Simulation summary

rock-salt NpSb(001) surface, 9.2 Å thick
functional: r²SCAN
net moment: 2.00 μB per atom

MgPb₄S₄Se (I4/m)
functional: r²SCAN
energy of formation: -0.83 eV per atom